[PBE] Ir2NiPtSi4 [#6], -2.4% biaxial strain in (100), no Poisson relaxation (remark: doubtful): elastic strain energy = 23.56 meV atom⁻¹